Ti2Te [P63/mmc] by HISS (remark: without LO-TO splitting) → ω_max(Γ) 347 cm-1
trigonal BaCaAg2As2 [P-3m1], biaxially strained by +2% in the (11-20) plane by PET-MAD-S 1.6 (machine-learned potential) (remark: without LO-TO splitting) → ω_max(Γ) 189 cm-1
tetragonal Li3NbO4 (lithium orthoniobate) [I4/mmm], biaxially strained by -0.75% in the (110) plane by DFT (r2SCAN) (remark: without LO-TO splitting) → ω_max(Γ) 700 cm-1
cubic BaSr3O4 [Pm-3m] by DFT (r2SCAN) (remark: without LO-TO splitting) → ω_max(Γ) 301 cm-1
MgSbO2F [P21/m], +1% uniaxial strain along [001] by r2SCAN+rVV10 (remark: without LO-TO splitting) → ω_max(Γ) 685 cm-1
Hf3Pt3Ge2C [I-4m2] by PET-OMAD-S (machine-learned potential) (remark: without LO-TO splitting) → ω_max(Γ) 249 cm-1
cubic BTaO4 [F-43m] by hybrid DFT (HSE06) (remark: without LO-TO splitting) → ω_max(Γ) 1179 cm-1
orthorhombic Ni3S [Cmcm], with the lattice vectors of Pd3S by MACE-MPA-0 (machine-learned potential) (remark: without LO-TO splitting) → ω_max(Γ) 326 cm-1